Calculated properties

formula	symmetry	functional	remark	mixing enthalpy with respect to P4/nmm NaBeSb and P4/nmm LiBeSb [meV atom⁻¹]
NaLiBe2Sb2	P4mm	LDA	doubtful: it includes the strain energy of another functional's geometry	21.54